DFT results

## (110) MgRuNiGa surface in F-43m, cubic, slab thickness = 8.4 Å
r2SCAN+rVV10 results
surface energy σ: 1.98 J/m^2

## Sc6RuCo in I4/mmm, tetragonal
DFT-PBEsol results
formation energy: -0.21 eV atom⁻¹

## ScRhCoIn in F-43m, cubic, neutral Co vacancy defect (VCo), 32-atom simulation cell, with respect to the elemental phases
PET-OMat-S (machine-learned potential) results
formation energy: 0.25 eV

## Mg2GeO4 in Fd-3m, B substituting for Ge, 1 in 8
PBEsol+D3(BJ) results
total magnetization of the cell: 1 Bohr magnetons
maximum spin magnetic moment on a single atom: 0.160 Bohr magnetons

## Pt5PbSi in P4/mmm, tetragonal, neutral Pt on the Si site (PtSi), 28-atom simulation cell, with respect to the elemental phases
DFT-HSE06 results
remark: doubtful: it includes the strain energy of another functional's geometry
formation energy: 4.63 eV

## (010) Ge5S2SeTe2 surface in Cm, monoclinic, slab thickness = 5.9 Å
DFT-r2SCAN results
EA: 4.57 eV

## Rb2AuCl in R-3m, rhombohedral
DFT-HSE06 results
calculated minimum direct energy gap: 3.536 eV

## ZnRe2O8 in P-3m1, trigonal, two-dimensional structure, 1 ML
r2SCAN+D3(BJ) results
EA: 4.66 eV

## MnBiAsO5 in P-1, triclinic, Al-on-Mn substitution (AlMn), 1-in-4 replacement
PBEsol+DMFT results
largest long-lived d-shell local moment in the paramagnetic state: 4.854 Bohr magnetons
maximum instantaneous local moment of a d shell: 4.869 Bohr magnetons

## Ti2S2SeTe in Pm, monoclinic
r2SCAN+D3(BJ) results
volume: 22.2 Å3/atom

## CeCrS3 in Pnma, orthorhombic
rVV10 results
net magnetic moment μ: 0.74 μB/atom

## (100) CdZn2SSe2 surface in I-4m2, tetragonal, slab thickness = 8.0 Å
r2SCAN+D4 results
surface energy σ: 0.50 J/m^2